* CaAg2S2 [P-3m1]: PBEsol+SOC orientationally averaged effective hole mass (harmonic average) 0.348 m_0
* CsKMg2SbAs [Imm2]: HSE06 orientationally averaged effective hole mass (harmonic average) 0.547 m_0, VRH shear modulus G 12.58 GPa, Young's modulus (Voigt–Reuss–Hill average) 30.57 GPa, formation energy referenced to the P4mm phases of CsKMg2Sb2 and CsKMg2As2 8.321 meV/atom, Poisson's ratio (Hill) 0.215, aggregate compressional wave velocity V_P 3.132 km s⁻¹